First-principles data

Calculations on a surface Co atom (bonded to 9 Co, and to N of the adsorbate; 0.2 Å above the adsorbate-free surface's top heavy atom; one of 2 alike) beside intact adsorbed SiMe2(NMe2)2 on clean Co(0001) surface (coverage 1.19 per nm²) with r2SCAN ΔSCF on r2SCAN+rVV10 geometries (remark: its lab check passed, but had no case like this; its calibration, in a metal, may not carry over; about the mean of a spin-split line) yield a core-level Co 2p3/2 binding energy (from the Fermi level, calibrated to one measured line) of 778.29 eV.